r²SCAN run on Mo2NiW3(010) slab [Amm2, No. 38], 9.7 Å thick film finished: mean nearest-neighbor separation = 2.536 Å, geometric slab thickness excluding atomic radii = 7.949 Å, min. internuclear distance = 2.406 Å
HSE06 run on As6BrCa4ClO24Pb6 [P-3, No. 147] finished: arithmetic mean of the Voigt and Reuss shear moduli = 20.08 GPa, Hill Young's modulus E_H = 54.34 GPa, maximum zone-centre phonon frequency ω_max of the modelled cell = 909.3 cm⁻¹, energy of mixing ΔE_mix (reference states: Ca2Pb3As3O12Cl and Ca2Pb3As3O12Br, both in space group P63/m) = -0.002 meV per atom, VRH Poisson's ratio = 0.353, longitudinal wave velocity of the polycrystalline aggregate = 3.865 km/s